Compound	Symmetry	Method	Remark	Energy relative to the C2/m order with 67% unlike pairs [meV/atom]
HfSnPt2S8	C2/m, monoclinic	LAK	doubtful: it includes the strain energy of another functional's geometry	0.069